Calculated properties

With B3LYP-D4/C-PCM, we obtain for the aqueous cleavage of the Si-H bond of Si(SiH3)2(OH)-H (a cluster model of silicon) by OH⁻ with N(CH3)4⁺ (3 further explicit waters, etchant at 1 mol/L, its parts already together, associative path) (remark: this method missed its lab check; rough, as its top isn't a saddle) a Gibbs free energy rise ΔG (25 °C, between the two barrier-defining points of ωB97M-V) of 71.6 kJ/mol.
Calculations on the Si(SiH<sub>3</sub>)<sub>3</sub>-H + H<sub>2</sub>O<sub>2</sub> + HF reaction in water oxidizing the Si-H bond (silicon cluster model) (concerted oxidation pathway, 3 extra explicit waters, 1 mol L⁻¹ pre-associated etchant) with B3LYP-D4/C-PCM (remark: this method missed its lab check) yield a Gibbs free energy rise ΔG (25 °C, between the two barrier-defining points of ωB97M-V) of 135.8 kJ/mol.
Calculations on Si-C bond cleavage of the Si(OH)<sub>3</sub>-CF<sub>3</sub> cluster by the HF<sub>2</sub>⁻ anion in aqueous solution (pristine or plasma-exposed low-k film model) (plus 3 explicit H2O, etchant conc. 1 M, proceeding associatively) with B3LYP-D4/C-PCM (remark: this method missed its lab check) yield a Gibbs free energy rise ΔG (25 °C, between the two barrier-defining points of ωB97M-V) of 61.7 kJ/mol.
Calculations on Ge–Si bond cleavage in GeH(OH)<sub>2</sub>-SiH<sub>3</sub> (a cluster model of SiGe) by NH<sub>2</sub>O⁻ in aqueous solution (plus 3 explicit H2O, etchant conc. 1 M, proceeding associatively) with B3LYP-D4/C-PCM (remark: this method missed its lab check; ωB97M-V's barriers for Ge and SiGe are far above those from measured etch rates) yield a Gibbs free energy rise ΔG (25 °C, between the two barrier-defining points of ωB97M-V) of 104.0 kJ/mol.
With B3LYP-D4/C-PCM, we obtain for Ga–N bond cleavage in GaCl<sub>2</sub>(H<sub>2</sub>O)-NHGa(OH)<sub>2</sub>(H<sub>2</sub>O) (a cluster model of GaN) by OH⁻ in aqueous solution (reactants plus 3 explicit H2O, etchant conc. 1 M, hydrolysis route) (remark: this method missed its lab check; the metal has fewer neighbors than in many solids, so may react far more easily than its film; the metal may hold too few waters; ωB97M-V's barriers on metals are below measured ones; forms with a further bridge, which can be much lower, were left out) a Gibbs free energy rise ΔG (25 °C, between the two barrier-defining points of ωB97M-V) of 64.2 kJ/mol.
Calculations on the aqueous cleavage of the B-O bond of B(OH)F-OSi(OH)3 (a cluster model of borosilicate glass) by two HF (3 further explicit waters, etchant at 1 mol/L, its parts already together, associative path) with B3LYP-D4/C-PCM (remark: this method missed its lab check; rough, as its top isn't a saddle; a lower path may exist) yield a Gibbs free energy rise ΔG (25 °C, between the two barrier-defining points of ωB97M-V) of 48.3 kJ/mol.
With B3LYP-D4/C-PCM, we obtain for acidic Si–O hydrolysis (cluster: Si(CH<sub>3</sub>)(OH)<sub>2</sub>-OSiH<sub>3</sub>, model for: low-k SiCOH, etchant: aq. H<sub>3</sub>O⁺) (etchant 1 mol dm⁻³, 1 additional explicit solvent water, associative mechanism) (remark: this method missed its lab check; with so few waters the barrier may be far off) a Gibbs free energy rise ΔG (25 °C, between the two barrier-defining points of ωB97M-V) of 89.6 kJ/mol.
Calculations on the aqueous cleavage of the Sn-O bond of Sn(OH)3-OSn(OH)2CH3 (a cluster model of a tin-oxo resist) by acid hydrolysis with H3O⁺ (reactants plus 3 explicit H2O, etchant conc. 1 M, hydrolysis route) with B3LYP-D4/C-PCM (remark: this method missed its lab check; the metal has fewer neighbors than in many solids, so may react far more easily than its film; the metal may hold too few waters; ωB97M-V's barriers on metals are below measured ones; forms with a further bridge, which can be much lower, were left out) yield a Gibbs free energy rise ΔG (25 °C, between the two barrier-defining points of ωB97M-V) of 23.3 kJ/mol.
Calculations on Si-C bond rupture in the Si(OH)<sub>3</sub>-CF<sub>3</sub> model cluster by F⁻(aq), representing a pristine or plasma-processed low-k film (plus 3 explicit H2O, etchant conc. 1 M, proceeding associatively) with B3LYP-D4/C-PCM (remark: this method missed its lab check) yield a Gibbs free energy rise ΔG (25 °C, between the two barrier-defining points of ωB97M-V) of 65.9 kJ/mol.
With B3LYP-D4/C-PCM, we obtain for the aqueous oxidation of the Si-H bond of Si(OSiH3)3-H (a cluster model of silicon's native oxide) by Cl2 (3 further explicit waters, etchant at 1 mol/L, one-step oxidation) (remark: this method missed its lab check) a Gibbs free energy rise ΔG (25 °C, between the two barrier-defining points of ωB97M-V) of 76.5 kJ/mol.
With B3LYP-D4/C-PCM, we obtain for the aqueous cleavage of the Si-Si bond of SiF3-Si(SiH3)2GeH3 (a cluster model of SiGe) by HF2⁻ (3 further explicit waters, etchant at 1 mol/L, associative path) (remark: this method missed its lab check) a Gibbs free energy rise ΔG (25 °C, between the two barrier-defining points of ωB97M-V) of 55.0 kJ/mol.
Calculations on bond-breaking attack by aqueous OH⁻, with N(CH<sub>3</sub>)<sub>4</sub>⁺ present, on the Si–C bond of the low-k SiOCH model cluster Si(OSiH<sub>3</sub>)<sub>2</sub>(OH)–CH<sub>3</sub> (3 additional explicit water molecules, 1 M preassociated etchant, associative pathway) with B3LYP-D4/C-PCM (remark: this method missed its lab check; B3LYP-D4 and ωB97M-V disagree, so the saddle may be misplaced) yield a Gibbs free energy rise ΔG (25 °C, between the two barrier-defining points of ωB97M-V) of 175.0 kJ/mol.